Calculated properties

With r²SCAN ΔSCF on r²SCAN+rVV10 geometries, we obtain for a Pt atom (bonded to 4 C, and to 4 W of the surface) of intact adsorbed Pt(MeCp)Me3 on adsorbate-free W(110) (coverage 0.88 per nm²) (remark: not checked against measurements; partly dissociated, with a bond stretched by over 18%; at best metastable, as a reacted form is lower; less sure for a transition metal in a compound) a core-level Pt 4f7/2 binding-energy shift (relative to Pt bonded to 8 C in gaseous Pt(MeCp)Me3, after adding the adsorbate-free surface's work function) of -1.00 eV, an initial-state part of the Pt 4f7/2 shift (relative to Pt bonded to 8 C in gaseous Pt(MeCp)Me3, after adding the adsorbate-free surface's work function) of 1.67 eV and a final-state (screening) part of the Pt 4f7/2 shift (relative to Pt bonded to 8 C in gaseous Pt(MeCp)Me3, after adding the adsorbate-free surface's work function) of -2.67 eV.